Computed values

## KLi$_{2}$As in Pmmn, No. 59
an optimally tuned hybrid (PBE-based) results
tuned fraction of short-range exact exchange: 34.9 %
spread Ω of the Wannier function used in the optimal tuning: 3.32 Å²

## PbSb2O6-type SrSb$_{2}$O$_{6}$
an optimally tuned hybrid (PBE-based) results
tuned fraction of short-range exact exchange: 26.9 %
spread Ω of the Wannier function used in the optimal tuning: 0.92 Å²

## CsY$_{2}$CuS$_{4}$ in Cmcm, No. 63
an optimally tuned hybrid (PBE-based) results
tuned fraction of short-range exact exchange: 33.6 %
spread Ω of the Wannier function used in the optimal tuning: 2.55 Å²

## CaIn$_{2}$P$_{2}$ in P6$_{3}$/mmc, No. 194
an optimally tuned hybrid (PBE-based) results
tuned fraction of short-range exact exchange: 19.8 %
spread Ω of the Wannier function used in the optimal tuning: 3.44 Å²